Simulation summary

formula; case; method; remark; E_t − E_v (0/-1), 4H-SiC [eV]
near-interface H interstitial in nitrided SiO2/4H-SiC on the polar faces; 1.0 Å into the 4H-SiC from interface 1, the Si face, (0001), of 4H-SiC against nitrided SiO2, bonded to 1 C + 1 Si at charge +1, bonded to 2 Si at charge -1; TASK; "one site in one model; a metastable level in HSE06; its depth differs with its charge; the same calculation in HSE06 missed its lab check"; 1.30